DFT results

HCO adsorbed on Ru(10-15) precovered with 0.6 cymene per nm², 1.69 nm² cell, cymene: p-cymene | rev-vdW-DF2 (remark: the search may have missed a lower arrangement of the layer) | d<sub>min</sub>(C–Ru), adsorbate C to surface Ru 2.08 angstrom | d<sub>min</sub>(H–Ru), adsorbate H to surface Ru 1.88 angstrom | d<sub>min</sub>(O–Ru), adsorbate O to surface Ru 2.17 angstrom | r(C–H) within the adsorbate 1.21 angstrom | r(C–O) within the adsorbate 1.37 angstrom